PBEsol predicts that the gold arsenide AuAs (P3̄m1, trigonal) has a phonon-limited basal-plane resistivity at 300 K of 10.49 μΩ cm, a c-axis electron-phonon resistivity at 300 K of 19.25 μΩ cm, a total EPC strength λ of 0.406 and an electron mean free path at 300 K of 10.53 nm. r2SCAN predicts that the Pt-Pd-Li compound PtPd₂Li (P4/mmm, tetragonal) has a phonon-limited basal-plane resistivity at 300 K of 13.33 μΩ cm, a c-axis electron-phonon resistivity at 300 K of 9.544 μΩ cm, a total EPC strength λ of 0.377 and an electron mean free path at 300 K of 10.08 nm. r2SCAN gives Y3CuSi2Al3 (P-62m) a phonon-limited basal-plane resistivity at 300 K of 31.92 μΩ cm, a c-axis electron-phonon resistivity at 300 K of 49.75 μΩ cm, a total EPC strength λ of 0.412 and an electron mean free path at 300 K of 6.245 nm. r2SCAN predicts that eta-Ti₃N₂ has a phonon-limited basal-plane resistivity at 300 K of 51.80 μΩ cm, a c-axis electron-phonon resistivity at 300 K of 30.60 μΩ cm, a total EPC strength λ of 0.334 and an electron mean free path at 300 K of 5.369 nm. PBEsol gives C40 vanadium disilicide (P6₄22, hexagonal) a phonon-limited basal-plane resistivity at 300 K of 62.01 μΩ cm, a c-axis electron-phonon resistivity at 300 K of 32.66 μΩ cm, a total EPC strength λ of 0.370 and an electron mean free path at 300 K of 4.224 nm. In the lab, VSi2 (P6422) shows a resistivity of 59.6 μΩ cm (CrSi2 type, single crystal, in the basal plane, 298 K) and a resistivity of 34.1 μΩ cm (CrSi2 type, single crystal, along c, 298 K). r2SCAN predicts that ordered Hf₀.₅Ti₁.₅GaN (P3m1, trigonal) (lattice fixed to that of HfV₃Ga₂N₂) has a phonon-limited basal-plane resistivity at 300 K of 15.55 μΩ cm, a c-axis electron-phonon resistivity at 300 K of 39.73 μΩ cm, a total EPC strength λ of 0.270 and an electron mean free path at 300 K of 9.523 nm. PBEsol gives YNiSiN (P4/nmm, tetragonal) (lattice fixed to that of LaNiSiN) a phonon-limited basal-plane resistivity at 300 K of 31.66 μΩ cm, a c-axis electron-phonon resistivity at 300 K of 66.77 μΩ cm, a total EPC strength λ of 0.458 and an electron mean free path at 300 K of 4.532 nm. r2SCAN predicts that the hafnium tantalum niobium carbide Hf₃Ta₂NbC₆ (P3̄m1, trigonal) has a phonon-limited basal-plane resistivity at 300 K of 20.64 μΩ cm, a c-axis electron-phonon resistivity at 300 K of 19.80 μΩ cm, a total EPC strength λ of 0.604 and an electron mean free path at 300 K of 5.603 nm.